Computed values

InRhF6 (space group R-3) by PBEsol+DMFT -> maximum dynamically screened moment of a d shell in the paramagnetic state 0.027 μB, largest instantaneous d-shell magnetic moment 0.778 μB
NiPt9Mg2 (space group P4/mmm, No. 123) by PBEsol+DMFT -> maximum dynamically screened moment of a d shell in the paramagnetic state 0.353 μB, largest instantaneous d-shell magnetic moment 1.046 μB